Simulation summary

Compound & Case & Functional & Remark & Result \\
\hline
P* on Pt(111) & most favorable site, 2.1 P atoms nm⁻² & BEEF-vdW on rescaled rev-vdW-DF2 geometries & the same calculation in rev-vdW-DF2 missed its lab check on pure metals & adsorption energy (P taken from gaseous PH3 minus 3/2 H2, negative if exothermic) -2.21 eV \\
fluorinated (111) facet of bixbyite In$_{2}$O$_{3}$ carrying 3.4 F per square nanometre & ligand transfer F* + AlH(CH3)2 → H* + AlF(CH3)2, which hands H to a top In atom (originally bonded to 3 O and 3 F), 1.78 nm² supercell & transition-state theory on ωB97M-V//r2SCAN+rVV10 & r2SCAN+rVV10 missed its lab check on barriers; a higher saddle may lie on the way; a lower path may exist; the barrier may be largely the molecule's release from another site; the products lie above the transition state; the reagent may bind far more strongly at the surface's O & log10 of the rate constant of crossing the barrier in s⁻¹ (from the adsorbed state, 150 °C) -0.5; log10 of the rate constant of crossing the barrier in s⁻¹ (from the adsorbed state, 250 °C) 2.2; log10 of the rate constant of crossing the barrier in s⁻¹ (from the adsorbed state, 350 °C) 4.0 \\